Calculated properties

Formula	Symmetry	Case	Functional	Remark	Result
cubic Y₂O₃	#206	Al–N defect pair (Al_{Y}–N_{O}), charge +3, on the Y site with 6 O at 2.25 to 2.33 Å, atom: Al with 3 O at 1.76 to 1.78 Å and 1 N at 1.91 Å, part of the defect	HSE06 ΔSCF on r2SCAN geometries	such values missed their lab check, which had only other elements	core-level Al 2p binding-energy shift (relative to Al on Y's site at charge 0) 0.35 eV
CF₂ on the fluorinated anatase TiO₂(001) surface (terminal F, 4.7 per nm²)	-	coverage 0.78 per nm², reacted: split into CF (on O and Ti) and F (on Ti), 1 C-F bond opened	r2SCAN+rVV10	not checked against measurements; the real surface's reconstruction is left out; other products may be lower	reactive adsorption energy from the gas (negative if exothermic) -2.18 eV
monoclinic HfO₂	-	N–Li defect pair (N_{O}–Liᵢ), charge +1, spin 1/2, on the O site with 3 Hf at a mean 2.08 Å, about C1 symmetry, nucleus: Hf with 6 O at 2.03 to 2.25 Å and 1 N at 2.22 Å, 2.22 Å from the atom with the most spin	r2SCAN on HSE06 geometries	this charge is never the stable one; the isotropic part lacks core polarization	isotropic ¹⁷⁷Hf hyperfine coupling a -12.7 MHz; axial ¹⁷⁷Hf hyperfine coupling b (A∥ = a + 2b) 0.72 MHz
ZnTe	F-43m	Al on Zn's site, charge +1	DFT-r2SCAN	-	distance from Al to Te (the 4 nearest Te) 2.64 Å; stretching force constant between Al and Te (the 4 nearest Te) 4.8 eV/Å²
bare zinc-blende ZnS(110)	-	O atom (bonded to C, and to Zn of the surface) of intact adsorbed acetic acid, coverage 0.82 per nm²	HSE06 ΔSCF on r2SCAN+rVV10 geometries	not checked against measurements	core-level O 1s binding-energy shift (relative to O bonded to C in gaseous AcOH) -0.14 eV
amorphous In-Ga-Zn oxide (In:Ga:Zn = 1:4:1)	-	In atom (neighbours O at 2.10, 2.14, 2.14 and 2.18 Å; H at 1.90 Å; nearest metal Ga at 3.20 Å; 1.9 Å from the defect) at interstitial H (charge -1; as H on metal; nearest metals In at 1.9 Å, In at 2.1 Å, Ga at 2.8 Å, In at 3.0 Å and Ga at 3.0 Å)	LAK ΔSCF on r2SCAN geometries	not checked against measurements; a learned potential made the glass; usually not the lowest form at this charge; without the cell's charged background, about 0.2 eV higher per unit of positive charge	core-level In 3d binding-energy shift (relative to its element's mean in the defect-free film) 0.16 eV
amorphous Ga2O3	-	O atom (bonded to 3 Ga; 2.87 Å from the defect) at an O vacancy holding two H (charge 0; as two H on metals; the missing O was bonded to 3 Ga; nearest metals Ga at 1.7 Å, Ga at 2.1 Å, Ga at 2.9 Å, Ga at 3.2 Å and Ga at 3.5 Å)	DFT-r2SCAN	such values missed their lab check; a learned potential made the glass	quadrupole coupling C_Q of ¹⁷O 6.38 MHz; field-gradient asymmetry η 0.15
bare Si(100) slab with p(2×2) dimer buckling	-	N atom (bonded to 2 C and Si, and to Si of the surface; one of 2 alike) of intact adsorbed SiH2(NEt2)2, θ = 0.42 nm⁻²	HSE06 ΔSCF on r2SCAN+rVV10 geometries	its lab check passed, but had no case like this; partly dissociated, with a bond stretched by over 18%; at best metastable, as a reacted form is lower	core-level N 1s binding energy (from the vacuum level of the adsorbate-free surface, calibrated to one measured line) 403.99 eV
cleavage of the Si–Ge bond by aqueous OH⁻ in the SiH₂(GeH₃)-GeH₃ cluster model of SiGe	-	1 extra explicit H2O, 1 M etchant, associative mechanism	ωB97M-V/SMD//B3LYP-D4	this method missed its lab check; with so few waters the separated reactants lie too high, so the etchant seems too reactive	Gibbs energy of the product complex relative to the separated reactants (25 °C) -70.1 kJ/mol
luzonite Ga3AlAs4	P-43m	Na on Al's site, an ordered alloy, in the growth that favours it most, with chemical potentials relative to the elements of -0.85 eV for Na and -1.07 eV for Al	r2SCAN with HSE06 band edges	not checked against measurements	formation energy with Fermi level at valence band top (charge 0) 2.77 eV; formation energy with Fermi level at valence band top (charge -2) 3.84 eV
GaAs	#216	periodically ordered alloy containing 1 Bi_As per 8 As lattice sites, Ga₈As₇Bi (F4̄3m), uncharged cell, stretched in the [111] direction with all other strains free to relax	RPBE	not checked against measurements; earlier instabilities weren't tested	ideal tensile strength (first peak of the true stress) 8.25 GPa; engineering tensile strain at the peak stress 13.6 %; change in the ideal tensile strength from the pure host's -13.7 %
alpha-Al₂O₃	-	C–Ga defect pair (C_{Al}–Ga_{Al}), charge 0, spin 1/2, about C1 symmetry, nucleus: C with 3 O at 1.38 to 1.39 Å, part of the defect and with the most spin	PBEsol on HSE06 geometries	this charge is never the stable one	isotropic ¹³C hyperfine coupling a 316 MHz; axial ¹³C hyperfine coupling b (A∥ = a + 2b) 72.8 MHz; net spin on the atom (in its Voronoi cell) 0.615 electrons